Calculated properties

PBEsol on r²SCAN+rVV10 geometries predicts that a freestanding 6-cation-layer (100) slab cleaved from bulk C2/m β-Ga2O3 (hkl in the 12.2 × 3.0 × 5.8 Å setting, 2×1 supercell, unpassivated, 1 In-substituted Ga sites per 35 Å² cell, dopants in the centre of the film) (remark: not checked against measurements) has a solution energy (taking up bixbyite In2O3 and giving off β-Ga2O3) of 0.347 eV per In and a vacuum-level step change abs(ΔE_vac(doped) − ΔE_vac(undoped)) of 0.12 eV.